Calculated properties

Q: What does DFT (r2SCAN) give for pyrite-type CdS2 [Pa-3]?
A: The S–S nearest-neighbor distance is 2.08 Å and the Cd–S nearest-neighbor distance is 2.71 Å.

Task: estimate the DFT (r2SCAN) result for tetragonal RaMg2OsH8 [P42/mmc, #131].
Answer: m_e* (DOS) 0.73 m_e, N_C (300 K) 1.6e+19 cm⁻³, energy separation to the next conduction band 0.32 eV, effective mass of a hole (m*_h) 3.3 m_e, effective hole mass for density of states calculations 6.4 m_e and effective valence band density of states (300 K) 4.1e+20 cm⁻³

Task: estimate the r²SCAN shifted to the HSE06 gap + SOC result for rhombohedral CsPaN2 [R-3m, #166].
Answer: long-wavelength refractive index 2.45, ε_∞ 5.98, n(589 nm) 2.61, long-wavelength Δn 0.239, Δn at 589 nm 0.285 and direct absorption onset at α = 1 μm⁻¹ 2.74 eV

Q: What does DFT (r2SCAN) give for CeY2N3 [P-3m1]?
A: The Y–N nearest-neighbor distance is 2.45 Å and the Ce–N nearest-neighbor distance is 2.50 Å.

Q: What does DFT (r2SCAN) give for Mg2BN2Br [C2/c]?
A: The stiffness matrix element C46 is -2.2 GPa.

Task: estimate the DFT (r2SCAN) result for orthorhombic Sr5YZn6 [Cmmm, #65].
Answer: calculated electronic band gap 0.0 eV

Task: estimate the DFT (r2SCAN) result for Ta4NbSn2 [R-3m].
Answer: average interband ε₂ between 800 and 2500 nm 39

Q: What does DFT (r2SCAN) give for tetragonal La2MnAgC [P4/mmm, #123]?
A: The interband ε_2 at 3 eV is 9.3 and the interband ε_2 at 5 eV is 7.2.